- Sc2Se3 (scandium(III) selenide) in P21/m: PET-OMat-S (machine-learned potential) energy of formation -1.68 eV per atom
- BaPbSe3 in C2/m: AM05 energy of formation -0.95 eV per atom
- ordered NaSn0.5Ge0.5Te2 in Fmm2: PET-OMat-S (machine-learned potential) energy of formation -0.40 eV per atom
- ZrMo3Ga2C2 in P3m1: PBEsol energy of formation -0.36 eV per atom